Pca2_1 HfO2 (111) slab in vacuum (3 cation layers), polar axis ∥ c, double-sided H2O adsorption at 4 per 45 Å² per face by r2SCAN on r2SCAN+rVV10 geometries (remark: not checked against measurements) → relative energy of the parent bulk polymorph, referenced to bulk monoclinic P21/c 61.7 meV per cation